Calculated properties

monoclinic Hg$_2$ZnO$_3$ (space group Pc)
functional: r2SCAN+rVV10
volume: 15 Å³ per atom